Simulation summary

When CsMg4SbBi2 (P4/mmm) is calculated with MACE-MPA-0+D3(BJ) (machine-learned potential), the bulk modulus is 27 GPa.
When Ca2PbO3 (P-3m1) is calculated with SevenNet-0+D3(BJ) (machine-learned potential), the bulk modulus is 93 GPa.
When Co3Ni3Cu (Cm) is calculated with EAM (force field), the bulk modulus is 172 GPa.
When Ni2AgIn4 (R-3m) is calculated with MACE-MPA-0 (machine-learned potential), the bulk modulus is 62 GPa.
When Al6NAs5 (R3) is calculated with r2SCAN, the bulk modulus is 87 GPa.
When TiRu4In (F-43m) is calculated with PET-OMat-S (machine-learned potential), the bulk modulus is 209 GPa.
We ran PET-MAD-S 1.6 (machine-learned potential) on MgAlInS2Te2 (C2) and found that its bulk modulus is 33 GPa.
We ran SevenNet-l3i5 (machine-learned potential) on Ge2OF2 (P42/nmc) (remark: doubtful: it relaxed to a cell whose proportions differ from the given one's by over 8%) and found that its bulk modulus is 18 GPa.
When HfCd (P4/nmm) is calculated with r2SCAN, the bulk modulus is 88 GPa.
When LaEuAg2Cu2Ge4 (C222) is calculated with r2SCAN, the bulk modulus is 87 GPa.
When HfZr4Zn (P4/mmm) is calculated with PET-OMat-S (machine-learned potential), the bulk modulus is 90 GPa.
We ran PBEsol on Ba4Co (Pm-3m) and found that its bulk modulus is 14 GPa.
We ran r2SCAN on Hf7AlN2 (Fm-3m) and found that its bulk modulus is 160 GPa.
We ran PET-OMat-S (machine-learned potential) on Ti8Fe6IrRh (I4/mmm) and found that its bulk modulus is 181 GPa.
We ran SevenNet-0 (machine-learned potential) on LuBiK2F8 (P4/mmm) and found that its bulk modulus is 60 GPa.
We ran SevenNet-0 (machine-learned potential) on lutetium oxyfluoride (R-3m) and found that its bulk modulus is 142 GPa.
We ran MACE-MPA-0 (machine-learned potential) on Zr2ScCo3 (Immm) and found that its bulk modulus is 129 GPa.
We ran r2SCAN on α-NbO2 (I41/a) and found that its bulk modulus is 238 GPa. In the lab, NbO2 (I41/a) shows a bulk modulus of 234.19 GPa (tetragonal, 296 K, isothermal, Hill average from single-crystal constants, ultrasonic pulse).
When ZnSiSbAs (I212121) is calculated with PET-MAD-S 1.6 (machine-learned potential), the bulk modulus is 60 GPa.
When Sc5Bi4S (I4/mmm) is calculated with SevenNet-0 (machine-learned potential), the bulk modulus is 58 GPa.
We ran EAM (force field) on MoAg4 (I4/mmm) and found that its bulk modulus is 109 GPa.
When TiNi6Sb (P4/mmm) is calculated with MACE-MPA-0 (machine-learned potential), the bulk modulus is 172 GPa.
When PdCu15 (P-6m2) is calculated with PBEsol, the bulk modulus is 169 GPa.
We ran HSE06 on Al8P5As3 (Amm2) (constrained to the Al8P5Sb3 lattice) and found that its bulk modulus is 56 GPa.
We ran r2SCAN on NiAs-type CrS (P63/mmc) (on the lattice of TiS) and found that its bulk modulus is 23 GPa.
We ran MACE-MPA-0 (machine-learned potential) on Ru2Ta2C3 (C2/m) (constrained to the Cr2Ta2C3 lattice) and found that its bulk modulus is 467 GPa.
We ran Stillinger-Weber (force field) on Hg2Zn5S4Se3 (R3m) and found that its bulk modulus is 75 GPa.
We ran r2SCAN on cadmium germanium arsenide (P-4m2) and found that its bulk modulus is 60 GPa. When CdGeAs2 (I-42d) is measured, the bulk modulus is 70 GPa.
We ran r²SCAN+D3(BJ) on NbSe2 (Pa-3) and found that its bulk modulus is 109 GPa. In the lab, NbSe2 (P63/mmc) shows a bulk modulus of 41 GPa.
When RuPb2 (P4/mmm) is calculated with PBEsol, the bulk modulus is 71 GPa.
We ran EAM (force field) on TiAl8 (I4/mmm) and found that its bulk modulus is 64 GPa.
When MnRu4Sn3 (I4/mmm) is calculated with MACE-MPA-0 (machine-learned potential), the bulk modulus is 184 GPa.